DFT results

## amorphous indium gallium zinc oxide with an atomic ratio of In:Ga:Zn = 3:1:1, O atom (bonded to 3 In and 1 Zn; 3.02 Å from the defect) at an O vacancy holding two H (charge 0; as two H on metals; the missing O was bonded to 2 In and 2 Zn; nearest metals Zn at 1.9 Å, In at 2.2 Å, Zn at 2.5 Å, In at 2.5 Å and Zn at 3.0 Å)
r2SCAN results
remark: not checked against measurements; a learned potential made the glass; with the core hole its sign may differ
initial-state O 1s binding-energy shift (relative to its element's mean in the defect-free film): -0.27 eV
initial-state O 1s binding-energy shift (relative to the same atom without the defect): -0.07 eV

## In2O3 with an amorphous structure, O atom (bonded to 3 In at 2.07 to 2.15 Å), quenched sample no. 4, free of defects
r2SCAN results
remark: such values missed their lab check; a learned potential made the glass
quadrupole coupling C_Q of ¹⁷O: 4.84 MHz
field-gradient asymmetry η: 0.35

## gas-phase reaction SiH3(NEtMe) → SiH3(NHMe) + C2H4
transition-state theory on r2SCAN-D4//PBE0-D3(BJ) results
remark: not checked against measurements
log10 of the high-pressure rate constant in s⁻¹ (200 °C): -17.5
log10 of the high-pressure rate constant in s⁻¹ (300 °C): -12.1
log10 of the high-pressure rate constant in s⁻¹ (400 °C): -8.3

## gas-phase dissociative ionization e⁻ + TiCl2(NEt2) → TiCl2 + NEt2⁺ (rearranged) + 2 e⁻
r2SCAN-D4//ωB97X-D3(BJ) results
remark: not checked against measurements
thermochemical threshold energy at 0 K: 8.71 eV

## β-Si3N4(0001) with 6.0 NH2 and 6.0 NH per nm², reaction N-H* + MoCl5 → N-MoCl4* + HCl (first ligand exchange), 1.50 nm² cell
RPBE//r2SCAN+rVV10 results
remark: r2SCAN+rVV10 missed its lab check on barriers; a lower path may exist
activation barrier (from the adsorbed state): 0.65 eV
transition-state energy (relative to the separated reactants): 0.60 eV
reverse barrier (from an intermediate): 0.25 eV

## two-atom system of uncharged H and N in free space, lowest state found, referenced to the free atoms
scalar-relativistic CCSD(T) results
remark: not checked against measurements
interaction energy (0.25 Å apart): 140.6 eV
interaction energy (0.3 Å apart): 95.03 eV
interaction energy (0.35 Å apart): 64.86 eV
interaction energy (0.4 Å apart): 44.27 eV
interaction energy (0.45 Å apart): 29.97 eV
interaction energy (0.5 Å apart): 19.90 eV

## gaseous TaO(OH), name: hydroxooxotantalum
ωB97M-V//ωB97X-D3(BJ) results
remark: spin-contaminated
ground-state spin multiplicity: 1

## a-InGaO (In:Ga = 1:2), O atom (bonded to 2 In and 1 Ga; 3.15 Å from the defect) at an O vacancy (charge 0; the missing O was bonded to 2 In and 2 Ga; nearest metals Ga at 1.5 Å, In at 1.9 Å, In at 2.3 Å, Ga at 2.5 Å and Ga at 3.4 Å)
HSE06 on r2SCAN geometries results
remark: such values missed their lab check; a learned potential made the glass
quadrupole coupling C_Q of ¹⁷O: 4.39 MHz

## 4H-SiC (P6_3mc), pair made of a missing C atom and a Ge-on-Si substitution (VC–GeSi), 4H crystal, complex on hexagonal (h) silicon and cubic (k) carbon sites, Q = +1, electron spin 1/2, roughly Cs geometry
HSE06 results
net spin on all the C atoms: 0.29 electrons
net spin on all the Ge atoms: 0.14 electrons
net spin on all the Si atoms: 0.56 electrons

## the fcc Cu(111) / C49 ZrSi2(001) junction, listed from the bottom up, matched at 19:4 surface cells, strained by up to 2.4%, each crystal's close-packed rows turned from the last one's by 1°
r2SCAN results
remark: this method missed its lab check; an idealized interface
work of adhesion (between the lower Cu and the upper ZrSi2): 2.31 J/m²

## aqueous [Pt(C2H8N2)(H2O)2]²⁺, square planar, singlet, ligand bound by 2 amine N; ligand, in any protonation state: ethylenediamine
B3LYP-D4/C-PCM with 12 explicit outer waters results
mean bond length from Pt to the ligand's amine N: 2.034 Å
mean bond length from Pt to water: 2.087 Å
number of hydrogen bonds donated to the outer waters: 7
number of hydrogen bonds accepted from the outer waters: 2

## reaction CoCp2(g) + AlH(CH3)2(g) → CoAl(s) + 4 CH3CCH(g) + 1/2 H2(g)
r2SCAN+rVV10//rev-vdW-DF2 results
remark: this method missed its lab check, putting depositions too far uphill
electronic reaction energy: 4.39 eV
reaction free energy with each gas at 1 bar (200 °C): 2.38 eV
reaction free energy with each gas at 1 bar (300 °C): 1.99 eV
reaction free energy with each gas at 1 bar (400 °C): 1.60 eV

## an isolated pair of neutral Pd and Re atoms, lowest electronic state found, relative to the separate atoms
scalar-relativistic CCSD(T) results
remark: not checked against measurements; lacks spin-orbit coupling, which matters here
interaction energy (2.2 Å apart): -1.228 eV

## InGaZnO4 with an amorphous structure, O atom (bonded to 1 In, 1 Ga and 1 Zn at 1.87 to 2.10 Å), quenched sample no. 2, free of defects
r2SCAN with semicore states results
remark: such values missed their lab check; a learned potential made the glass
quadrupole coupling C_Q of ¹⁷O: 3.47 MHz

## second transition state in the aqueous cleavage of the Si-N bond of Si(OSiH3)3-NHSiH3 (a cluster model of silicon oxynitride) by F⁻, 3 further explicit waters, etchant at 1 mol/L, associative path; at this point: 2 H transfers
ωB97M-V/SMD//B3LYP-D4 results
Si-N Wiberg bond order (bond to the leaving group): 0.59
intrinsic atomic orbital charge on the central Si: 1.82 e
intrinsic atomic orbital charge on the leaving N: -1.07 e

## gaseous PtO3, name: platinum trioxide
ωB97M-V//ωB97X-D3(BJ) results
remark: not checked against measurements
vertical electron affinity: 3.10 eV
adiabatic electron affinity: 3.26 eV
anion vertical detachment energy: 3.46 eV